compound, system, functional, Hirshfeld charge on the Pd atom [e], Hirshfeld charge on the amido ligand [e], Hirshfeld charge on the acetylacetonato ligand [e], Hirshfeld spin population on the Pd atom, Hirshfeld spin population on the amido ligand, Hirshfeld spin population on the acetylacetonato ligand
gaseous Pd(NH2)(acac)⁺, "doublet, cation of: (acetylacetonato)(amido)palladium", ωB97X-D3(BJ), 0.80, 0.17, 0.03, 0.19, 0.80, 0.01